First-principles data

Formula & System & Theory & Remark & Vibrational frequency below which modes carry 50% of the phonon heat flux [THz] & Mean free path below which phonons carry 50% of the heat [nm] \\
\hline
beta-carborundum & Nb_Si, defect charge +1, conc. 1E20 cm-3, temp. 300 K, relaxation-time approx., w/o free-carrier scattering & PBEsol (partly with r2SCAN force constants) + T-matrix and Boltzmann transport & the same calculation in r2SCAN missed its lab check on dopants that give free carriers; the defect's scattering is probably a little low; may not be converged in the phonon mesh; from a small supercell, whose images affect the defect strongly & 2.5 & 1000 \\